Simulation summary

[r2SCAN+U] Ti2MnO6 [C2/m]: volumetric mass density = 4.87 g/cm^3, energy relative to the most stable decomposition products = 116 meV atom⁻¹
[r2SCAN+rVV10] PmSe [Fm-3m]: volume per atom = 26 Å³/atom
[DD-RSH-CAM with spin-orbit coupling] TaLiTeO6 [P-31c]: computed bandgap = 5.2 eV
[HSE06, on the structure from r2SCAN] magnesium orthovanadate (Mg3V2O8) [Cmce]: electronic contribution to the relative permittivity at the HSE06 level = 3.44
[Boltzmann equation in r2SCAN] Pb2PtO6 [Pnnm]: fraction of the phonon thermal conductivity carried by interband tunneling at 300 K (r2SCAN BTE) = 2.00 %, max/min LTC anisotropy at 300 K (DFT-r2SCAN + BTE) = 2.63, smallest eigenvalue of the κL tensor at 300 K (r2SCAN-BTE) = 5.69 W/mK, mean relative phonon linewidth at 300 K (BTE, r2SCAN) = 2.00 %, lattice thermal conductivity (κxx + κyy + κzz)/3 at 300 K in r2SCAN = 9.8 W/mK
[r2SCAN+U+rVV10 with independent particles and r2SCAN+U+rVV10's gap, at long wavelengths] BaCoTeO6 [P312], gap: own, wavelength: 589, thickness: 500: long-wavelength refractive index (IPA) = 2.24, independent-particle birefringence Δn in the long-wavelength limit = 0.202
[r2SCANh] HgAg2GeTe3S [P1]: net magnetization = 0.0 Bohr magnetons per atom
[optB86b-vdW] InSiS3 [P-31m]: interlayer sliding barrier = 1.22 meV Å⁻², interlayer slip barrier (harder-to-shear interface if there are two) = 1.22 meV Å⁻²